Simulation summary

Task: estimate the DD-PBE0 on HSE06 geometries result for Ga on Zr's site next to Nb on Zr's site in monoclinic ZrO2 (space group P21/c) (charge +1, spin 1/2, about C1 symmetry, nucleus: O with 1 Ga at 2.15 Å and 2 Zr at 2.27 to 2.31 Å, with the most spin) (remark: a lower, rearranged state exists).
Answer: isotropic ¹⁷O HFCC -45.2 MHz, A$_{dip}$(¹⁷O) (A∥ = A$_{iso}$ + 2A_dip) -127 MHz, e²qQ/h for ¹⁷O -14.2 MHz and net spin within the atom's Voronoi cell 0.872 electrons

Task: estimate the PBEsol on HSE06 geometries result for the (N$_{O}$ + Cu$_{i}$) complex in alpha-aluminum(III) oxide (space group R$\bar{3}$c, rhombohedral) (charge +3, spin 3/2, about C1 symmetry, nucleus: O with 4 Al at 1.90 to 2.12 Å and 1 Cu at 1.91 Å, 2.73 Å from the atom with the most spin).
Answer: isotropic ¹⁷O HFCC -11.6 MHz, A$_{dip}$(¹⁷O) (A∥ = A$_{iso}$ + 2A_dip) -10.5 MHz, e²qQ/h for ¹⁷O -3.50 MHz and net spin within the atom's Voronoi cell 0.179 electrons